First-principles data

Sr2BiNbO6 (P4/mmm), pressurized to 5 GPa; PBE; ΔV/V0: -3.941 %
MoReTe4 (P-6m2), pressurized to 1 GPa; rVV10; ΔV/V0: -2.573 %
Zr3TiO8 (P-4m2), pressurized to 10 GPa; PBEsol; ΔV/V0: -4.661 %
Y2InGaO6 (P-6m2), pressurized to 4 GPa; PBEsol; ΔV/V0: -2.302 %
HfZrCN (P4/mmm), pressurized to 3 GPa; PBEsol; ΔV/V0: -1.115 %
HfSn3O8 (I-42m), at 5 GPa; r²SCAN; ΔV/V0: -2.614 %
BaAl2SnO6 (R32), at 2.5 GPa; PBEsol; ΔV/V0: -1.533 %
1T-TiSe2 (P-3m1), at 2 GPa; PBE+D3(BJ); ΔV/V0: -3.957 %
TiNbO4 (P-4m2), pressurized to 7.5 GPa; PBE; ΔV/V0: -4.644 %
tetragonal perovskite PbTiO3, pressurized to 16 GPa; r²SCAN; ΔV/V0: -12.43 %
ZrWN2 (P4/mmm), pressurized to 1.5 GPa; PBEsol; ΔV/V0: -0.461 %
ScNiO3 (P4mm), pressurized to 1.5 GPa; PBEsol; ΔV/V0: -1.148 %
Si3C2Ge (P3m1), pressurized to 15 GPa; PBEsol; ΔV/V0: -8.615 %
LuTaO4 (P-4m2), at 4.5 GPa; PBEsol; ΔV/V0: -2.141 %
Cs2Ge2Cl3Br3 (P-4m2), pressurized to 2 GPa; PBE; ΔV/V0: -6.617 %
Pt2Al3 (P-3m1), pressurized to 16 GPa; r²SCAN; ΔV/V0: -7.570 %